Computed values

crystal	case	method	remark	activation barrier from the adsorbed reactant [eV]
reaction Ru(CH3C(O)CHC(CH2)O)(acac)2* → Ru(acac)2* + CH3C(O)CHC(CH2)O* on Ru(10-15)	acac: acetylacetonate	rev-vdW-DF2	this method missed its lab check	0.70
B–N bond scission of BN* to B* + N* over Mo(110)	-	RPBE//rev-vdW-DF2	-	1.31